First-principles data

amorphous In-Ga oxide (In:Ga = 3:1), In atom (neighbours O at 2.08, 2.12, 2.23, 2.26, 2.27 and 2.31 Å; nearest metal In at 3.21 Å; 5.44 Å from the defect) at an O vacancy (charge +1; the missing O was bonded to 3 In and 1 Ga; nearest metals In at 2.1 Å, In at 2.1 Å, Ga at 2.4 Å, In at 2.6 Å and In at 3.6 Å) / HSE06 on r2SCAN geometries (remark: a learned potential made the glass; it may ionize in a larger cell; this form is never the stable one in HSE06) / s-channel spin population in the atom's projector augmented-wave sphere: 0.003 electrons / α minus β p-electron population in the atom's PAW sphere: 0.001 electrons / net spin of d character in the atom's projector augmented-wave sphere: 0.000 electrons
YAG (Y3Al5O12) (Ia-3d), interstitial As / DD-RSH-CAM (remark: a lower state may be missing; the host's gap may be too wide; this method missed its lab check) / ε(1+/3+) − E_v: 4.73 eV / E_c − ε(1+/3+): 3.36 eV / ε(1-/1+) − E_v: 5.66 eV / E_c − ε(1-/1+): 2.43 eV